DFT results

Rh2CuZn (space group P4/mmm) by r2SCAN -> 4d orbital population per Rh atom (occupied states) 8.6, occupied Rh 4d band centre relative to EF -2.19 eV, 3d orbital population per Cu atom (occupied states) 9.6, occupied Cu 3d band centre relative to EF -2.76 eV, 3d orbital population per Zn atom (occupied states) 10, occupied Zn 3d band centre relative to EF -6.76 eV
Hf2CuGe (space group P21/m) by r2SCAN -> 5d orbital population per Hf atom (occupied states) 3.1, occupied Hf 5d band centre relative to EF -1.96 eV, 3d orbital population per Cu atom (occupied states) 9.6, occupied Cu 3d band centre relative to EF -3.72 eV, 4s orbital population per Ge atom (occupied states) 1.3, occupied Ge 4s band centre relative to EF -9.20 eV
RbInThCl6 (space group P-31c) by r²SCAN+rVV10 -> 4p orbital population per Rb atom (occupied states) 6.0, VBM-referenced center of mass of the occupied Rb 4p partial DOS -9.66 eV, 5s orbital population per In atom (occupied states) 2.0, VBM-referenced center of mass of the occupied In 5s partial DOS -1.77 eV, 5p orbital population per In atom (occupied states) 0.7, 6d orbital population per Th atom (occupied states) 2.0
ordered Ba0.2Sr0.8H2 (space group R-3m, No. 166) by r2SCAN -> 5p orbital population per Ba atom (occupied states) 6.0, VBM-referenced center of mass of the occupied Ba 5p partial DOS -12.67 eV, 1s orbital population per H atom (occupied states) 1.6, VBM-referenced center of mass of the occupied H 1s partial DOS -2.16 eV
Ba4BiI3 (space group P2/c, No. 13) by r²SCAN+rVV10 -> 5p orbital population per I atom (occupied states) 5.7, occupied I 5p band centre relative to EF -5.61 eV
Ti8TaNb6 (space group R-3) by r2SCAN -> 3d orbital population per Ti atom (occupied states) 2.9, occupied Ti 3d band centre relative to EF -1.18 eV, 5d orbital population per Ta atom (occupied states) 4.1, occupied Ta 5d band centre relative to EF -1.71 eV, 4d orbital population per Nb atom (occupied states) 4.4, occupied Nb 4d band centre relative to EF -1.65 eV
C14H13N3O3S (space group P2_1, No. 4) by r²SCAN+rVV10 -> 2p orbital population per C atom (occupied states) 2.8, VBM-referenced center of mass of the occupied C 2p partial DOS -4.54 eV, 1s orbital population per H atom (occupied states) 0.6, VBM-referenced center of mass of the occupied H 1s partial DOS -5.98 eV, 2p orbital population per O atom (occupied states) 4.8, VBM-referenced center of mass of the occupied O 2p partial DOS -2.87 eV
Mg3Pd6Al (space group P2_1/m, No. 11) by r2SCAN -> 4d orbital population per Pd atom (occupied states) 9.5, occupied Pd 4d band centre relative to EF -3.12 eV, 3p orbital population per Al atom (occupied states) 2.2, occupied Al 3p band centre relative to EF -3.83 eV
BiRuO5 (space group P1, No. 1) by r²SCAN+rVV10 -> 2p orbital population per O atom (occupied states) 4.7, VBM-referenced center of mass of the occupied O 2p partial DOS -3.59 eV
RbK(BF4)2 (space group R-3m, No. 166) by r2SCAN -> 2p orbital population per F atom (occupied states) 5.6, VBM-referenced center of mass of the occupied F 2p partial DOS -1.71 eV
FeRh3Ga2 (space group P-3m1, No. 164) by r2SCAN -> 4p orbital population per Ga atom (occupied states) 2.2, occupied Ga 4p band centre relative to EF -4.60 eV
C3H5N13O2 (space group C2/c) by r²SCAN+rVV10 -> 2p orbital population per N atom (occupied states) 3.0, VBM-referenced center of mass of the occupied N 2p partial DOS -4.74 eV
Ba4Zn4N (space group I4/mmm) by r2SCAN -> 5p orbital population per Ba atom (occupied states) 6.0, occupied Ba 5p band centre relative to EF -13.91 eV, 3d orbital population per Zn atom (occupied states) 10, occupied Zn 3d band centre relative to EF -7.17 eV, 2p orbital population per N atom (occupied states) 4.9, occupied N 2p band centre relative to EF -2.54 eV
La3NSe2 (space group C2/c) by r²SCAN+rVV10 -> 5d orbital population per La atom (occupied states) 1.8, occupied La 5d band centre relative to EF -2.84 eV, 4f orbital population per La atom (occupied states) 0.2, occupied La 4f band centre relative to EF -2.50 eV, 2p orbital population per N atom (occupied states) 4.0, occupied N 2p band centre relative to EF -2.82 eV
La4CuAu2Sb8 (space group I-42m, No. 121) by r²SCAN+rVV10 -> 5d orbital population per Au atom (occupied states) 9.6, occupied Au 5d band centre relative to EF -5.05 eV, 5s orbital population per Sb atom (occupied states) 1.6, occupied Sb 5s band centre relative to EF -9.21 eV, 5p orbital population per Sb atom (occupied states) 3.5, occupied Sb 5p band centre relative to EF -2.54 eV
MnTi2S6 (space group C2/m, No. 12) by r²SCAN+rVV10 -> 3d orbital population per Mn atom (occupied states) 5.3, VBM-referenced center of mass of the occupied Mn 3d partial DOS -3.75 eV, 3d orbital population per Ti atom (occupied states) 2.6, 3p orbital population per S atom (occupied states) 4.5, VBM-referenced center of mass of the occupied S 3p partial DOS -3.13 eV
BaPrMn2O5 (space group P4/mmm, No. 123) by r²SCAN+U -> 5p orbital population per Ba atom (occupied states) 5.9, occupied Ba 5p band centre relative to EF -12.58 eV, 5d orbital population per Pr atom (occupied states) 1.3, occupied Pr 5d band centre relative to EF -4.42 eV, 3d orbital population per Mn atom (occupied states) 5.1, occupied Mn 3d band centre relative to EF -3.89 eV
Pd3Au2 (space group P2_1/m, No. 11) by r2SCAN -> 4d orbital population per Pd atom (occupied states) 9.4, occupied Pd 4d band centre relative to EF -2.01 eV, 5d orbital population per Au atom (occupied states) 9.7, occupied Au 5d band centre relative to EF -3.80 eV
Rb2K2HgAs2 (space group R-3m) by r²SCAN+rVV10 -> 4s orbital population per As atom (occupied states) 1.8, VBM-referenced center of mass of the occupied As 4s partial DOS -9.37 eV, 4p orbital population per As atom (occupied states) 4.6, VBM-referenced center of mass of the occupied As 4p partial DOS -0.86 eV
ordered K0.5Na0.5F (space group R-3m, No. 166) by r2SCAN -> 3p orbital population per K atom (occupied states) 6.0, VBM-referenced center of mass of the occupied K 3p partial DOS -9.79 eV, 2p orbital population per F atom (occupied states) 5.8, VBM-referenced center of mass of the occupied F 2p partial DOS -0.46 eV
C6H4Br5Mo2S4 (space group R-3, No. 148) by r²SCAN+rVV10 -> 4p orbital population per Br atom (occupied states) 5.3, VBM-referenced center of mass of the occupied Br 4p partial DOS -3.44 eV
Co2As2O7 (space group P1, No. 1) by r²SCAN+U -> 2p orbital population per O atom (occupied states) 5.1, VBM-referenced center of mass of the occupied O 2p partial DOS -3.40 eV
Tl3InS3 (space group P21/m) by r²SCAN+rVV10 -> 3p orbital population per S atom (occupied states) 4.6, VBM-referenced center of mass of the occupied S 3p partial DOS -2.25 eV
Cs2Zn3PuF12 (space group C2/m, No. 12) by r²SCAN+U -> 5p orbital population per Cs atom (occupied states) 6.0, VBM-referenced center of mass of the occupied Cs 5p partial DOS -6.77 eV, 3d orbital population per Zn atom (occupied states) 9.9, VBM-referenced center of mass of the occupied Zn 3d partial DOS -3.66 eV, 6d orbital population per Pu atom (occupied states) 1.1, VBM-referenced center of mass of the occupied Pu 6d partial DOS -4.98 eV